Calculated properties

When K4SeSO6 (P3m1) is calculated with GGA-PBEsol (remark: doubtful: the cell and its end members may not have kept one structure), the energy of mixing from K2SO3 and K2SeO3 in the P-3m1 structure is 1.380 meV/atom.